| compound | space group | case | functional | remark | zero phonon line (electron capture at charge 0) [eV] | relaxation energy (electron capture at charge 0) [eV] | mean phonon energy (electron capture at charge 0) [meV] | lower bound on the Huang Rhys factor (electron capture at charge 0) | classical barrier to nonradiative capture (electron capture at charge 0) [eV] | emission peak if radiative (electron capture at charge 0) [eV] |
|---|---|---|---|---|---|---|---|---|---|---|
| 4H-SiC | P63mc | B on C's site, site 2a at 0 0 0.19 | HSE06 | further charges may be stable | 2.51 | 0.41 | 87 | 4.7 | 2.71 | 2.10 |